Computed values

According to DFT-PBEsol, platinum silicide (Pt₇Si₄) (Imm2, No. 44) ((100) plane strained biaxially by +1%, remaining dimensions unchanged) has a mean distance to the closest neighbouring atom of 2.433 Å, a minimum first-shell coordination distance d_min of Pt of 2.368 Å and a distance from platinum to the furthest atom in its first coordination sphere of 2.966 Å.
At the PBE+D3(BJ) level, ordered W₀.₅Mo₀.₅S₀.₅Se₁.₅ (Cm, No. 8) (sheared by +5.4% between the [010] and [100] axes) shows a mean distance to the closest neighbouring atom of 2.463 Å, a minimum first-shell coordination distance d_min of Se of 2.519 Å and a distance from selenium to the furthest atom in its first coordination sphere of 2.539 Å.
According to DFT-PBE, a nanosheet of S₄SbV (lattice fixed to that of SbVSe₄) has a mean distance to the closest neighbouring atom of 2.452 Å, a thickness d from the bottommost to the topmost atom of 2.725 Å and a ⟨d⟩ from the S site to its 3 NNs of 2.546 Å.
According to DFT-PBE, indium gallium aluminum nitride (InGa₃Al₂N₆) (Cm, No. 8) ((001) plane strained biaxially by +1.5%, remaining dimensions unchanged) has a mean distance to the closest neighbouring atom of 1.957 Å, a minimum first-shell coordination distance d_min of In of 2.128 Å and a distance from indium to the furthest atom in its first coordination sphere of 2.193 Å.
According to DFT-r2SCAN, chalcopyrite CuGaSe2 (I-42d) (+2.4% biaxial strain in the (001) plane, other dimensions held) has a mean distance to the closest neighbouring atom of 2.457 Å, a minimum first-shell coordination distance d_min of Ga of 2.465 Å and a distance from gallium to the furthest atom in its first coordination sphere of 2.465 Å.
At the DFT-r2SCAN level, GeO₆SiSn (P1, No. 1) ((001) plane strained biaxially by -4.5%, remaining dimensions unchanged) shows a mean distance to the closest neighbouring atom of 1.692 Å, a minimum first-shell coordination distance d_min of Ge of 1.725 Å and a distance from germanium to the furthest atom in its first coordination sphere of 1.753 Å.
At the DFT-r2SCAN level, C₂NbSi (Pm, No. 6) ((001) plane strained biaxially by +3.6%, remaining dimensions unchanged) shows a mean distance to the closest neighbouring atom of 1.965 Å, a minimum first-shell coordination distance d_min of Nb of 2.052 Å and a distance from niobium to the furthest atom in its first coordination sphere of 2.451 Å.
At the DFT-PBE level, ordered Al₀.₇₅Ga₀.₂₅As (P4̄3m, No. 215) ((111) plane strained biaxially by +4.5%, remaining dimensions unchanged) shows a mean distance to the closest neighbouring atom of 2.520 Å, a minimum first-shell coordination distance d_min of Ga of 2.533 Å and a distance from gallium to the furthest atom in its first coordination sphere of 2.592 Å.
At the DFT-PBE level, Ba2WO5 (Pnma) (on the lattice of Sr2WO5) shows a mean distance to the closest neighbouring atom of 2.077 Å and a ⟨d⟩ from the Ba site to its 10 NNs of 2.782 Å.
At the DFT-PBEsol level, ordered Mg₀.₅Zn₀.₅GeO₂ (P3m1, No. 156) (lattice fixed to that of MgCd₂ZnO₄) shows a mean distance to the closest neighbouring atom of 2.051 Å and a ⟨d⟩ from the Ge site to its 4 NNs of 2.195 Å.
At the DFT-PBE level, ZrTiO4 (Cmmm) (+1.5% shear strain between [100] and [001]) shows a mean distance to the closest neighbouring atom of 2.004 Å, a minimum first-shell coordination distance d_min of O of 1.976 Å and a distance from oxygen to the furthest atom in its first coordination sphere of 2.129 Å.
At the DFT-PBE level, barium magnesium iridium oxide (Ba₂MgIrO₆) (Fm3̄m, No. 225) (lattice fixed to that of Sr₂MgIrO₆) shows a mean distance to the closest neighbouring atom of 2.124 Å and a ⟨d⟩ from the Ba site to its 12 NNs of 2.813 Å.
At the DFT-PBEsol level, BaSSb₂Ti₂ (P4/mmm, No. 123) (under uniaxial strain of +1.6% in the [001] direction, other dimensions fixed) shows a mean distance to the closest neighbouring atom of 2.686 Å, a minimum first-shell coordination distance d_min of Ti of 2.337 Å and a distance from titanium to the furthest atom in its first coordination sphere of 2.337 Å.
According to DFT-PBE, the Co-Pt-Cu compound CoPtCu₆ (P6̄m2, No. 187) ((0001) plane strained biaxially by +1.5%, remaining dimensions unchanged) has a mean distance to the closest neighbouring atom of 2.601 Å, a minimum first-shell coordination distance d_min of Pt of 2.631 Å and a distance from platinum to the furthest atom in its first coordination sphere of 2.646 Å.
At the DFT-r2SCAN level, FeO₃Sb (R3m, No. 160) (under uniaxial strain of +1.5% in the [0001] direction, other dimensions fixed) shows a mean distance to the closest neighbouring atom of 1.941 Å, a minimum first-shell coordination distance d_min of Fe of 1.920 Å and a distance from iron to the furthest atom in its first coordination sphere of 1.920 Å.
At the DFT-PBE level, cadmium manganese telluride (CdMnTe₂) (P3m1, No. 156) (lattice fixed to that of CdZnTe₂) shows a mean distance to the closest neighbouring atom of 2.735 Å and a ⟨d⟩ from the Mn site to its 4 NNs of 2.720 Å.
At the DFT-PBEsol level, ordered InGa₀.₅Al₀.₅S₃ (Cm, No. 8) ((010) plane strained biaxially by +3%, remaining dimensions unchanged) shows a mean distance to the closest neighbouring atom of 2.410 Å, a minimum first-shell coordination distance d_min of In of 2.491 Å and a distance from indium to the furthest atom in its first coordination sphere of 2.945 Å.
At the DFT-PBEsol level, a nanosheet of ordered PbS₀.₅Se₀.₅ shows a mean distance to the closest neighbouring atom of 2.727 Å, a thickness d from the bottommost to the topmost atom of 2.780 Å, a lattice constant a of 4.254 Å, a cell length b of 4.257 Å and a ⟨d⟩ from the Pb site to its 3 NNs of 2.897 Å.
According to DFT-PBE, a sheet of W2Mo2S7Se (+1% biaxial strain in its plane) has a mean distance to the closest neighbouring atom of 2.431 Å, a thickness d from the bottommost to the topmost atom of 3.318 Å, a minimum first-shell coordination distance d_min of Mo of 2.419 Å and a distance from molybdenum to the furthest atom in its first coordination sphere of 2.542 Å.
At the DFT-PBE level, Zn2P2O7 (C2/m) (on the lattice of Zn2As2O7) shows a mean distance to the closest neighbouring atom of 1.663 Å and a ⟨d⟩ from the P site to its 4 NNs of 1.571 Å.
According to rev-vdW-DF2, PbVCSn (P3m1) (on the lattice of PbSiCSn) has a mean distance to the closest neighbouring atom of 2.409 Å and a mean radius of the first coordination shell around the vanadium site of 1.948 Å.
At the DFT-r2SCAN level, spinel CrCuS₄Ti (Imma, No. 74) ((100) plane strained biaxially by +1%, remaining dimensions unchanged) shows a mean distance to the closest neighbouring atom of 2.321 Å, a minimum first-shell coordination distance d_min of Cu of 2.273 Å and a distance from copper to the furthest atom in its first coordination sphere of 2.281 Å.
According to DFT-PBEsol, zinc-blende cadmium(II) sulfide (F4̄3m, No. 216) ((001) plane strained biaxially by -3%, remaining dimensions unchanged) has a mean distance to the closest neighbouring atom of 2.469 Å, a minimum first-shell coordination distance d_min of S of 2.469 Å and a distance from sulfur to the furthest atom in its first coordination sphere of 2.469 Å.
At the DFT-PBE level, a nanosheet of Al₃SSe₂ shows a mean distance to the closest neighbouring atom of 2.399 Å, a thickness d from the bottommost to the topmost atom of 5.022 Å, a lattice constant a of 3.712 Å, a cell length b of 19.25 Å and a ⟨d⟩ from the Al site to its 4 NNs of 2.465 Å.
According to DFT-PBEsol, silver lithium zinc sulfide (AgLiZnS₂) (I4̄m2, No. 119) (lattice fixed to that of KLiZnS₂) has a mean distance to the closest neighbouring atom of 2.598 Å and a ⟨d⟩ from the Ag site to its 8 NNs of 3.323 Å.
According to DFT-PBE, ordered In₀.₂₅Al₀.₂₅Ga₀.₅As (Cm, No. 8) (lattice fixed to that of InAlGa₂P₄) has a mean distance to the closest neighbouring atom of 2.409 Å and a ⟨d⟩ from the As site to its 4 NNs of 2.435 Å.
According to DFT-PBE, a sheet of HfSTe has a mean distance to the closest neighbouring atom of 2.669 Å, a thickness d from the bottommost to the topmost atom of 3.201 Å, a lattice constant a of 3.803 Å and a ⟨d⟩ from the Hf site to its 6 NNs of 2.728 Å.
According to DFT-PBEsol, the Mo-Ni compound MoNi₃ (Pmmn, No. 59) (sheared by +2.25% between the [010] and [001] axes) has a mean distance to the closest neighbouring atom of 2.473 Å, a minimum first-shell coordination distance d_min of Ni of 2.468 Å and a distance from nickel to the furthest atom in its first coordination sphere of 2.574 Å.
According to DFT-PBE, a nanosheet of zinc scandium sulfide (ZnSc₂S₄) (lattice fixed to that of ZnAl₂S₄) has a mean distance to the closest neighbouring atom of 2.395 Å, a thickness d from the bottommost to the topmost atom of 9.819 Å and a mean radius of the first coordination shell around the scandium site of 2.513 Å.
At the DFT-PBEsol level, Sr2Y2CP2 (P-6m2) (+3% uniaxial strain along [1-100], other dimensions held) shows a mean distance to the closest neighbouring atom of 2.741 Å, a minimum first-shell coordination distance d_min of Y of 2.416 Å and a distance from yttrium to the furthest atom in its first coordination sphere of 2.951 Å.
According to DFT-PBE, C₇Si₆Sn (R3m, No. 160) (sheared by +6.75% between the [0001] and [11̄00] axes) has a mean distance to the closest neighbouring atom of 1.903 Å, a minimum first-shell coordination distance d_min of Si of 1.850 Å and a distance from silicon to the furthest atom in its first coordination sphere of 1.963 Å.
At the DFT-PBEsol level, layered perovskite MoO₄Sr₂ (I4/mmm, No. 139) ((100) plane strained biaxially by +1.6%, remaining dimensions unchanged) shows a mean distance to the closest neighbouring atom of 2.140 Å, a minimum first-shell coordination distance d_min of O of 1.938 Å and a distance from oxygen to the furthest atom in its first coordination sphere of 2.115 Å.